Simulation summary

Calculations on gaseous TiHF2⁻ (triplet, anion of: difluorohydridotitanium) with ωB97M-V//ωB97X-D3(BJ) (remark: the singlet is spin-contaminated, so the true gap may differ much) yield a singlet–triplet electronic energy gap (E<sub>S</sub> − E<sub>T</sub>) of 0.17 eV. With PBE0-D3(BJ)//ωB97X-D3(BJ), we obtain for gaseous ReOCl2⁺ (triplet, cation of: dichlorooxorhenium) (remark: the singlet is spin-contaminated, so the true gap may differ much; a ground state's spin is unsure) a singlet–triplet electronic energy gap (E<sub>S</sub> − E<sub>T</sub>) of 0.13 eV. With r2SCAN-D4//ωB97X-D3(BJ), we obtain for gaseous CuF(dmap)⁺ (triplet, cation of: (1-dimethylamino-2-propoxo)fluorocopper) (remark: the singlet is spin-contaminated, so the true gap is probably about twice this; a ground state's spin is unsure; the ion is at best metastable) a singlet–triplet electronic energy gap (E<sub>S</sub> − E<sub>T</sub>) of 0.10 eV. With B2GP-PLYP-D3(BJ)//ωB97X-D3(BJ), we obtain for gaseous Zr(NMe2)⁻ (triplet, anion of: (dimethylamido)zirconium) (remark: the singlet is spin-contaminated, so the true gap is probably about twice this; spin-contaminated) a singlet–triplet electronic energy gap (E<sub>S</sub> − E<sub>T</sub>) of 0.25 eV. Calculations on gaseous Re(OH)4⁻ (triplet, anion of: tetrahydroxorhenium) with r2SCAN-D4//ωB97X-D3(BJ) (remark: the singlet is spin-contaminated, so the true gap is probably about twice this; a ground state's spin is unsure) yield a singlet–triplet electronic energy gap (E<sub>S</sub> − E<sub>T</sub>) of 0.26 eV. Calculations on gaseous IrCl4⁻ (triplet, anion of: iridium tetrachloride) with B2GP-PLYP-D3(BJ)//ωB97X-D3(BJ) (remark: the singlet is spin-contaminated, so the true gap is probably about twice this) yield a singlet–triplet electronic energy gap (E<sub>S</sub> − E<sub>T</sub>) of 0.30 eV. Calculations on gaseous Co(C2H4)2⁻ (triplet, anion of: bis(ethylene)cobalt) with ωB97M-V//ωB97X-D3(BJ) (remark: the singlet is spin-contaminated, so the true gap is probably about twice this) yield a singlet–triplet electronic energy gap (E<sub>S</sub> − E<sub>T</sub>) of 0.27 eV. With PBE0-D3(BJ)//ωB97X-D3(BJ), we obtain for gaseous MoF2Cl3⁻ (triplet, anion of: trichlorodifluoromolybdenum) (remark: the singlet is spin-contaminated, so the true gap is probably about twice this) a singlet–triplet electronic energy gap (E<sub>S</sub> − E<sub>T</sub>) of 0.33 eV. Calculations on gaseous ReBr4⁺ (triplet, cation of: rhenium tetrabromide) with r2SCAN-D4//ωB97X-D3(BJ) (remark: the singlet is spin-contaminated, so the true gap is probably about twice this) yield a singlet–triplet electronic energy gap (E<sub>S</sub> − E<sub>T</sub>) of 0.30 eV. Calculations on gaseous Mo(allyl)(CO)⁻ (triplet, anion of: (allyl)(carbonyl)molybdenum) with r2SCAN-D4//ωB97X-D3(BJ) (remark: the singlet is spin-contaminated, so the true gap is probably about twice this; a ground state's spin is unsure) yield a singlet–triplet electronic energy gap (E<sub>S</sub> − E<sub>T</sub>) of 0.08 eV. With B2GP-PLYP-D3(BJ)//ωB97X-D3(BJ), we obtain for gaseous ZrCpCl (name: chloro(cyclopentadienyl)zirconium) (remark: the singlet is spin-contaminated, so the true gap is probably about twice this) a singlet–triplet electronic energy gap (E<sub>S</sub> − E<sub>T</sub>) of 0.14 eV. Calculations on gaseous OsS2 (name: osmium disulfide) with B2GP-PLYP-D3(BJ)//ωB97X-D3(BJ) (remark: the singlet is spin-contaminated, so the true gap is probably about twice this) yield a singlet–triplet electronic energy gap (E<sub>S</sub> − E<sub>T</sub>) of 0.21 eV.